Simulation summary

Formula & Space group & Theory & Result \\
\hline
Ba2MgZrS5 & Cmc21 & DFT (r2SCAN) & index of refraction for a-polarized light 2.469; refractive index for light polarized along the b axis 2.404; refractive index for light polarized along the c axis 2.234 \\
K5InMo4O16 & C2/c, no. 15 & DFT (r2SCAN) & spontaneous polarization 0.0 μC/cm2 \\